Calculated properties

When Cs2LiAmBr6 in Fm-3m is calculated with r²SCAN+rVV10, the site-resolved magnetic moment (Am) is 5.83 Bohr magnetons.
When La3PtIn3Ge2 in P-62m is calculated with r2SCAN meta-GGA, the ε_1 at 633 nm is 3.7 and the imaginary part of the dielectric function at 633 nm is 27.
We ran r2SCAN meta-GGA on CoGaAl in Pnma and found that its electric field gradient V_zz at Co is -2.60 ×10²¹ V/m², its asymmetry parameter of the electric field gradient at Co is 0.99, its size of the Co NMR quadrupolar coupling C_Q is 26.4 MHz, its highest zero-field quadrupole resonance frequency of the Co nuclei is 5.07 MHz, its electric field gradient V_zz at Ga is 12.6 ×10²¹ V/m² and its asymmetry parameter of the electric field gradient at Ga is 0.66.
When C11H9CdN7O4 in P-1 is calculated with r²SCAN+rVV10, the d_NN(C–H) is 1.08 Å, the d_NN(O–N) is 1.23 Å, the d_NN(C–N) is 1.33 Å, the N–N nearest-neighbor distance is 1.35 Å and the d_NN(Cd–O) is 2.30 Å.
When C18H14FNO3S in P-1 is calculated with r²SCAN+rVV10 shifted to the HSE06 gap, the direct absorption onset at α = 1 μm⁻¹ is 4.33 eV, the calculated absorption onset energy minus bandgap is 0.11 eV, the direct absorption onset at α = 10 μm⁻¹ is 4.90 eV, the direct absorption coefficient at 589 nm is 0.00 per μm and the ideal solar cell efficiency for a 0.5 μm thick absorber with direct absorption only is 0.0 %.
We ran r²SCAN+U+rVV10 on Rb2VBr2Cl4 in I4/mmm and found that its electron effective mass m* is 2.80 m_0.
We ran r2SCAN meta-GGA on MgZrRhCu in F-43m and found that its ε_2 at 3 eV excluding the intraband (Drude) term is 21 and its ε_2 at 5 eV excluding the intraband (Drude) term is 9.0.
When TaNb3In in C2/m is calculated with r2SCAN meta-GGA, the electric field gradient V_zz at Ta is 18.4 ×10²¹ V/m², the asymmetry parameter of the electric field gradient at Ta is 0.64, the size of the Ta NMR quadrupolar coupling C_Q is 1407 MHz and the highest zero-field quadrupole resonance frequency of the Ta nuclei is 289 MHz.